[r²SCAN] RbNa2AgSO (space group #31) (remark: doubtful: the cell and its end members may not have kept one structure): ΔE_mix vs. Pnnm RbNa2AgO2 and Pnnm RbNa2AgS2 = 22.10 meV per atom